| Crystal | Space group | Case | Functional | Remark | Result | experiment |
|---|---|---|---|---|---|---|
| B2 InPd | - | 7.5 GPa | DFT-PBEsol | - | density of states within about 0.2 eV of the Fermi level 0.320 states/eV per atom; mean Fermi velocity 11.11 10⁵ m/s; melting point 1741 K | InPd (CsCl type, Pm-3m) at ambient pressure: melting point = 1285 °C |
| HfTiN2 | P4/mmm | - | RPBE | - | density of states within about 0.2 eV of the Fermi level 0.427 states/eV per atom; mean Fermi velocity 7.157 10⁵ m/s | - |
| Mn2FeNi | P2/m | - | DFT-PBE | doubtful | density of states within about 0.2 eV of the Fermi level 1.003 states/eV per atom; mean Fermi velocity 2.696 10⁵ m/s; spin polarisation near the Fermi level 20.07 %; largest spin moment on one atom 2.162 μB | - |
| CrTiC<sub>2</sub> | R-3m | - | DFT-PBE | - | density of states within about 0.2 eV of the Fermi level 0.477 states/eV per atom; mean Fermi velocity 2.893 10⁵ m/s | - |
| B1 zirconium nitride | - | - | DFT (LDA) | - | density of states within about 0.2 eV of the Fermi level 0.330 states/eV per atom; mean Fermi velocity 10.28 10⁵ m/s | - |
| Nb<sub>2</sub>Zr<sub>2</sub>HfN<sub>5</sub> | R3m | biaxially strained by +1.6% in the (0001) plane | DFT-r2SCAN | - | density of states within about 0.2 eV of the Fermi level 0.344 states/eV per atom; mean in-plane stress, positive in tension 6.088 GPa | - |
| Nb<sub>2</sub>Ta<sub>2</sub>AsP<sub>3</sub> | Cm | biaxially strained by +1.2% in the (010) plane | optB88-vdW | doubtful | density of states within about 0.2 eV of the Fermi level 0.137 states/eV per atom | - |
| MoZr<sub>2</sub>N<sub>3</sub> | Immm | - | DFT (LDA) | - | density of states within about 0.2 eV of the Fermi level 0.421 states/eV per atom | - |
| AgCo | P4/nmm | - | DFT-PBE | - | density of states within about 0.2 eV of the Fermi level 0.772 states/eV per atom; mean Fermi velocity 3.653 10⁵ m/s; spin polarisation near the Fermi level -56.40 %; shear modulus (Hill average) 43.63 GPa; Young's modulus (Hill average) 116.6 GPa; elastic constant C11 170.8 GPa | - |
| ordered NbSe<sub>1.5</sub>Te<sub>0.5</sub> | - | ultrathin sheet | DFT-PBE | - | density of states within about 0.2 eV of the Fermi level 0.870 states/eV per atom | - |
| ordered Mg<sub>0.75</sub>Cd<sub>0.25</sub> | Pm-3m | +2.4% strain along [001], no Poisson relaxation | PBEsol+SOC | - | density of states within about 0.2 eV of the Fermi level 0.421 states/eV per atom; mean Fermi velocity 10.29 10⁵ m/s | - |
| Fe2Co3Ga | P4/mmm | +3% biaxial strain in the (100) plane, other dimensions held | DFT-PBEsol | - | density of states within about 0.2 eV of the Fermi level 0.485 states/eV per atom; spin polarisation near the Fermi level -24.73 %; largest spin moment on one atom 2.789 μB; mean in-plane stress, positive in tension 11.61 GPa | - |
| ordered PtGe<sub>0.25</sub>Si<sub>0.75</sub> | Pm | lattice parameters set to Ni<sub>4</sub>GeSi<sub>3</sub> values | DFT-r2SCAN | - | density of states within about 0.2 eV of the Fermi level 0.199 states/eV per atom | - |
| NiPtSi<sub>2</sub> | P4mm | +2% [100] uniaxial strain | DFT (LDA) | - | density of states within about 0.2 eV of the Fermi level 0.271 states/eV per atom; mean Fermi velocity 5.530 10⁵ m/s | - |
| α-zirconium | - | - | DFT-PBEsol | - | density of states within about 0.2 eV of the Fermi level 1.010 states/eV per atom; mean Fermi velocity 3.394 10⁵ m/s; Drude plasma energy (mean over directions) 4.158 eV; Drude plasma energy (in the basal plane) 3.977 eV; Drude plasma energy (along c) 4.499 eV; resistivity times mean free path, ρλ (mean over directions) 12.42 10⁻¹⁶ Ω m² | - |
| Al<sub>4</sub>Pb | R-3m | - | DFT-r2SCAN | - | density of states within about 0.2 eV of the Fermi level 0.399 states/eV per atom | - |